Calculations on a recoiling W atom in WSe2 (2H polytype, bonded to 6 Se, 150-atom cell at 0 K, at r2SCAN+rVV10's lattice, kicked along [0.69 0.31 -1 -0.51], 31° from pointing at a bonded neighbour, on a line that passes 1.3 Å from the Se atom 2.2 Å ahead, one trajectory after a recoil of 27.1 eV) with RPBE on r2SCAN geometries (remark: not checked against measurements) yield an energy stored in the relaxed damage of 9.24 eV. Calculations on a recoiling W atom in WS2 (2H polytype, bonded to 6 S, 150-atom cell at 0 K, at r2SCAN+rVV10's lattice, kicked about 3° off [10-10], 65° from pointing at a bonded neighbour, on a line that passes 1.4 Å from the W atom 2.8 Å ahead, one trajectory after a recoil of 35.7 eV) with r²SCAN (remark: not checked against measurements) yield an energy stored in the relaxed damage of 10.08 eV.